| Crystal | Space group | Theory | Remark | Mixing enthalpy with respect to P21/m CuI2Br and P21/m CuI2Cl [meV per atom] |
|---|---|---|---|---|
| Cu2I4BrCl | Pm, No. 6 | HSE06 hybrid DFT | doubtful: it includes the strain energy of another functional's geometry | 2.050 |